At the r2SCAN level, triclinic CsZnSbBr<sub>5</sub>Cl in P1 shows an atomic volume of 38.1 Å^3/atom.